Calculated properties

Q: What does r²SCAN give for GaNbO4 (space group P21212)?
A: The incompressibility is 191 GPa.

Q: What does r2SCAN+rVV10 give for RuSe2O6 (space group Imm2)?
A: The enthalpy of formation is -0.9 eV/atom.

Q: What does HSE06 give for Cs1 F3 Pd1 (space group R-3m)?
A: The magnetic moment per atom is 0.2 μB/atom.

Q: What does HSE06 give for Br2 Cs2 Ge1 I4 (space group Imm2)?
A: The calculated min. direct gap is 0.42 eV.

Q: What does r²SCAN give for In1 Li2 Pd1 (space group F-43m)?
A: The G-modulus is 22 GPa and the Young modulus is 59 GPa.

Q: What does HSE06 with spin-orbit coupling give for BaHfN2 (space group P4/nmm)?
A: The direct–fundamental bandgap difference ΔEg in HSE06 with SOC is 0.01 eV.

Task: estimate the r²SCAN result for TiV2MoC4 (space group P3m1).
Answer: mass density 6.42 g cm⁻³, energy relative to competing phases 59 meV atom⁻¹, energy of cohesion 6.79 eV/atom and electronic DOS g(EF) 0.37 per eV per atom

Q: What does PBE give for B2 Na4 O3 Te2 (space group P321)?
A: The magnetic moment per atom is 0.0 μB/atom.

Task: estimate the r²SCAN result for Bi4 Ni3 U3 (space group I-43d).
Answer: mean atomic volume 22 Å^3/atom

Q: What does PBE give for Ge2 Ni6 Si1 (space group P-62m)?
A: The mass density is 8.14 g cm⁻³, the energy relative to competing phases is -12 meV atom⁻¹, the energy of cohesion is 4.90 eV/atom and the electronic DOS g(EF) is 0.29 per eV per atom.

Task: estimate the r²SCAN result for copper aluminum disulfide (space group P2_1/c).
Answer: magnetic moment per atom 0.0 μB/atom

Task: estimate the PBEsol+DMFT at 600 K result for chromium germanium carbide MAX phase (space group P6_3/mmc) (kelvin: 600).
Answer: spectral weight on magnetic ions normalised to the total at the poorer edge of the DMFT energy gap, assigned 0 if there is no gap or a broad band sets it 0.0 %

Task: estimate the r²SCAN result for KSi2As2 (space group C2/m).
Answer: magnetic moment per atom 0.0 μB/atom

Q: What does r2SCAN+rVV10 give for stannite copper cobalt tin selenide?
A: The enthalpy of formation is -0.3 eV/atom.

Q: What does r2SCAN+rVV10 give for Ag1 Br6 Na1 Pd1 (space group R3)?
A: The calculated band gap Eg is 0.7 eV.

Q: What does PBE give for Cs1 I6 In2 (space group F222)?
A: The magnetic moment per atom is 0.0 μB/atom.

Q: What does r²SCAN give for Bi1 Cl2 Lu1 O2 (space group P4mm)?
A: The mean atomic volume is 17 Å^3/atom.

Q: What does r2SCAN+D4 give for (C6H8O2)(Cl2) (space group P-1)?
A: The mean atomic volume is 11 Å^3/atom.

Task: estimate the r2SCAN+D4 result for arsenic trioxide (space group P4_12_12).
Answer: magnetic moment per atom 0.0 μB/atom

Q: What does r2SCAN+rVV10 give for Bi2 Fr4 Sn1 Te1 (space group Cm)?
A: The mass density is 5.54 g cm⁻³ and the energy relative to competing phases is 185 meV atom⁻¹.

Q: What does r2SCAN+U fit to orders give for LaMoO3 (space group R-3c) (transition: Néel)?
A: The Weiss constant from a fit to ordered spin states is -428 K, the magnon band width W_mag (fit to spin configurations) is 72 meV and the magnon velocity vm by energy-mapping analysis is 25.6 km s⁻¹.

Q: What does r²SCAN give for Pt2 Sb1 (space group Cmc2_1)?
A: The mass density is 15.64 g cm⁻³, the energy of cohesion is 4.87 eV/atom and the electronic DOS g(EF) is 0.23 per eV per atom.

Q: What does PBE give for LuFeCo (space group Imma)?
A: The mean atomic volume is 15 Å^3/atom.

Q: What does r²SCAN give for I3 In1 Sn1 (space group R3c)?
A: The magnetic moment per atom is 0.0 μB/atom.

Q: What does HSE06 give for Ag1 Br2 Cs1 (space group P4/nmm)?
A: The enthalpy of formation is -1.2 eV/atom.

Task: estimate the DD-r2SCANH with spin-orbit coupling result for Be2 Mg1 Se3 (space group Cmc2_1).
Answer: calculated band gap Eg 4.9 eV

Task: estimate the HSE06 result for K2HfI6 (space group Fm-3m).
Answer: calculated band gap Eg 2.9 eV

Q: What does PBEsol give for Mn1 Mo1 O6 Sr2 (space group Fm-3m)?
A: The mass density is 6.12 g cm⁻³ and the electronic DOS g(EF) is 0.28 per eV per atom.
As measured, it has a density of 5.516 g/cm³ ((NH4)3FeF6 type, X-ray density).

Q: What does r2SCAN+rVV10 give for silver tetrabromoaluminate (space group P-42c)?
A: The mass density is 3.95 g cm⁻³, the energy relative to competing phases is -5 meV atom⁻¹ and the energy of cohesion is 3.12 eV/atom.

Task: estimate the r²SCAN result for La2 O4 Yb1 (space group Fd-3m).
Answer: magnetic moment per atom 0.0 μB/atom

Task: estimate the r2SCAN with spin-orbit coupling result for Br7 Cl1 Nb1 Si1 (space group C2/m).
Answer: valence-band-edge spin splitting calculated with r²SCAN 0.000 meV, r2SCAN-calculated Rashba SOC parameter α of the VB edge 0.00 eV Å, r2SCAN spin splitting at the conduction band minimum 0.000 meV, Rashba coupling strength αR at the bottom of the conduction band in r2SCAN 0.00 eV Å and valley splitting at the valence band maximum (r2SCAN) 0.000 meV

Task: estimate the r²SCAN result for C2 N1 V4 (space group Pnma) (remark: the magnetic order is undecided).
Answer: highest magnetic moment on any atom 0.59 μ_B, magnetisation μ0M 0.04 T and unsigned degree of spin polarisation at EF 1 %